First-principles data

We ran r2SCAN with spin–orbit coupling on Au2P3 (C2/m) (remark: The undoped crystal's own electrons and holes change the coefficient by 10 μV/K or more up to 10²⁰ per cm³ at 300 K, up to 10²⁰ at 600 K and up to 10²⁰ at 900 K, and the second set's often at heavier doping and lower temperature too. Those values hang on the overlap, and on giving electrons and holes the same relaxation time. r2SCAN can close a real gap. HSE06 gives these bands no gap) and found that its undoped carriers of each sign (300 K) is 3.8e+19 per cm³, its undoped carriers of each sign (600 K) is 4.9e+19 per cm³ and its undoped carriers of each sign (900 K) is 7e+19 per cm³.
When α-CdP2 is calculated with r2SCAN with spin–orbit coupling, the undoped conductivity over relaxation time (a, 900 K) is 0.00036 ×10¹⁸ per Ω m s, the undoped conductivity over relaxation time (b, 900 K) is 0.00051 ×10¹⁸ per Ω m s and the undoped conductivity over relaxation time (c, 900 K) is 0.00066 ×10¹⁸ per Ω m s.